ZnRhHfSc [P4mm], (110) facet, 4.6 Å thin film
functional: HSE06
theoretical band gap E_g: 0.00 eV

PtY2As2, (11-20)-oriented slab, thickness t ≈ 8 Å (ordered-cell indices)
functional: HISS
theoretical band gap E_g: 0.52 eV

PtGeSe [Pca2_1]
functional: r²SCAN
theoretical band gap E_g: 0.59 eV

Ta2W, (110) film, about 9 Å thick ({611} on the underlying cubic axes)
functional: HSE06
theoretical band gap E_g: 0.00 eV

PtCo2 [I4/mmm], (110) facet, 3.7 Å thin film
functional: HSE06
theoretical band gap E_g: 0.00 eV

CaLaPt4In2 [P-6m2], (11-20) surface, 9.2 Å film
functional: r²SCAN
theoretical band gap E_g: 0.00 eV

C40 titanium disilicide, (0001) facet, 8.7 Å thin film
functional: HSE03
theoretical band gap E_g: 0.00 eV
measured: bulk TiSi2 (face-centred orthorhombic, Fddd): band gap 0 eV (a metal, no gap)

PdFeTe2 [P-3m1]
functional: HSE03
theoretical band gap E_g: 0.00 eV

Ti5Si [R32], (10-10) surface, 4.3 Å film
functional: r²SCAN
theoretical band gap E_g: 0.00 eV

Pb4SnSSe4 [R3m]
functional: HSE06
theoretical band gap E_g: 0.53 eV

Y4N2STeSe [Cm]
functional: HSE06
theoretical band gap E_g: 1.88 eV

NaGeBiTe3 [P3m1]
functional: HSE06
theoretical band gap E_g: 1.36 eV

Ga2SiS [I-42d]
functional: HSE06
theoretical band gap E_g: 2.08 eV

NbSiC2 [Pmn2_1], (100) facet, 6.3 Å thin film
functional: HISS
theoretical band gap E_g: 0.54 eV

Ag3Au2, (100)-oriented slab, approximately 10 Å thick
functional: HSEsol
theoretical band gap E_g: 0.00 eV

MnSrTeO6 [P312], (11-20) facet, 5.1 Å thin film
functional: PBEsol
theoretical band gap E_g: 0.52 eV